DFT results

| compound | system | theory | remark | result |
|---|---|---|---|---|
| Mo(110)/a-Al2O3/Mo(110) (+6.2 O/nm²) | Mo atom (bonded to 1 O at 2.07 Å and 8 Mo at 2.58 to 3.23 Å; 2.5 Å from the defect's centre; in the electrode's outer plane) at an O vacancy (1.2 Å outside the electrode's outer plane) in a stack | r2SCAN meta-GGA | one small model of the interface; the stack has a lower, rebuilt form | net atomic charge of Mo from Bader analysis of the ground state 0.29 e |
| hydroxylated wurtzite ZnO(10-10) with 3.0 terminal OH, 3.0 bridging OH and 3.0 H2O per nm² | Mo atom (in ClMoO2; bonded to 2 O and Cl, and to O of the surface) of reacted MoO2Cl2 (split into ClHMoO3 (with OH from the slab, with no bond to the surface) and Cl (on Zn)), adsorption density 0.75 nm⁻² | r²SCAN on r²SCAN+rVV10 geometries | other products may be lower | Bader atomic charge q(Mo) in the electronic ground state 2.55 e |